Task: estimate the r2SCAN+D3(BJ) result for the HfSi₂C₃ (100) surface in Imm2, no. 44 (9.6 Å film).
Answer: electron affinity 3.22 eV